Computed values

Crystal, Case, Method, Remark, Result
Al2O3 on InGaZnO4 (both amorphous), added S atom (bonded to 3 O at 1.51 to 1.61 Å; 2.3 Å into the amorphous InGaZnO4 from the interface) at an O vacancy with added S (charge +6; 2.3 Å into the amorphous InGaZnO4 from the interface) in a stack, PBEsol ΔSCF on HSE06 geometries, atoms' shifts narrowly missed their lab check; one small model of the interface; includes a wider rearrangement of the stack; an unsure alignment; atoms move off their sites; the passivant doesn't stay bonded at the defect, S 2p3/2 core-level binding energy referenced to the a-InGaZnO4 VBM (calibrated against one experimental line) 166.84 eV
"zinc-blende ZnS(110) at 1 ML H2S (one per top Zn), a third of it split into SH and H", "surface S atom (bonded to Zn, and to W of the adsorbate; accepting 2 H bonds from S; 0.2 Å below the adsorbate-free surface's top heavy atom) beside the adsorbed product of the step S-H* + WF6 → S-WF5* + HF, surface coverage 0.82 nm⁻²", r²SCAN ΔSCF on r²SCAN+rVV10 geometries, "its lab check passed, but had no case like this; the surface is metastable, as it has a lower form; the product may have lower forms; less sure, as electrons probably drifted into a level that the hole pulls down", "S 2p3/2 BE (vs. E_vac of the adsorbate-free surface, one-point calibration to experiment) 166.62 eV; ΔBE(S 2p3/2) vs. the substrate peak 0.26 eV; S 2p3/2 final-state shift vs. the substrate line 0.29 eV"
Al2O3/Al0.25Ga0.75N(0001), added S atom (bonded to 1 Al at 2.24 Å and 2 Ga at 2.26 Å; 0.6 Å into the Al0.25Ga0.75N from the interface at the N face (000-1) of Al0.25Ga0.75N) at an N dangling bond (backed by two Ga and one Al) with S in place of the N (charge 0; 0.6 Å into the Al0.25Ga0.75N from the interface at the N face (000-1) of Al0.25Ga0.75N) in a stack, HSE06 ΔSCF, atoms' shifts narrowly missed their lab check; one small model of the interface; the glass has partly ordered, "S 2p3/2 core-level energy below the Al0.25Ga0.75N valence band maximum, with one-point calibration to experiment 159.91 eV"
SiO2 on (001)-oriented Si, "added S atom (bonded to 2 Si at 2.15 to 2.18 Å with an angle of 89°; 0.7 Å into the amorphous SiO2 from the interface) at a Si dangling bond (backed by three Si, a model of the Pb1 centre) with added S (charge +1; at the interface) in a stack", PBEsol ΔSCF on HSE06 geometries, atoms' shifts narrowly missed their lab check; one small model of the interface, "S 2p3/2 BE (vs. Si VBM, calibrated to one measured peak) 161.99 eV"
clean Co(0001), "S atom (bonded to 3 Co of the surface) of reacted SOCl2 (split into S (on Co), O (on Co) and 2 × Cl (on Co)), surface coverage 1.19 nm⁻²", r²SCAN ΔSCF on r²SCAN+rVV10 geometries, other products may be lower, "S 2p3/2 BE (vs. EF, one-point calibration to experiment) 160.81 eV"
bare amorphous HfO2, "S atom (in C2H5S; bonded to C, and to Hf of the surface) of reacted EtSH (split into C2H5S (on Hf) and H (on O)), coverage 0.84 per nm²", HSE06 ΔSCF on r²SCAN+rVV10 geometries, "its lab check passed, but had no case like this; one small patch, and a learned potential made the glass; other products may be lower", "S 2p3/2 BE (vs. E_vac of the adsorbate-free surface, one-point calibration to experiment) 166.45 eV"
"Ir(111), with a quarter layer of O in fcc hollows (2×2)", "S atom (bonded to 4 F, and to Ir of the surface) of intact adsorbed SF4, coverage 0.98 per nm²", PBEsol ΔSCF on r²SCAN+rVV10 geometries, "its lab check passed, but had no case like this; at best metastable, as a reacted form is lower", "S 2p3/2 BE (vs. EF, one-point calibration to experiment) 168.08 eV"
"(2×1)-reconstructed Ge(100) surface with one Ge–SH and one Ge–H per dimer, all Ge–SH on the same side of the row", "surface S atom (bonded to Ge, and to Hf of the adsorbate; accepting an H bond from S; 0.1 Å below the adsorbate-free surface's top heavy atom) beside the adsorbed product of the step S-H* + HfCl4 → S-HfCl3* + HCl, surface coverage 0.78 nm⁻²", r²SCAN ΔSCF on r²SCAN+rVV10 geometries, "its lab check passed, but had no case like this; the product may have lower forms", "S 2p3/2 BE (vs. E_vac of the adsorbate-free surface, one-point calibration to experiment) 166.25 eV"